First-principles data

Formula  Space group  Theory  Volume [Å³ per atom]
FeZrF6  P-1  r²SCAN+U  15.6